{"compound": "gaseous VCl3(NEt2)⁺", "system": "singlet, cation of: trichloro(diethylamido)vanadium", "method": "ωB97X-D3(BJ)", "remark": "the ion is at best metastable", "charge on the V atom from Hirshfeld population analysis (HPA) [e]": 0.45, "least positive chlorine partial atomic charge (Hirshfeld) [e]": 0.02, "most positive chlorine Hirshfeld atomic charge [e]": 0.07, "Hirshfeld charge on the NEt2 ligand [e]": 0.45}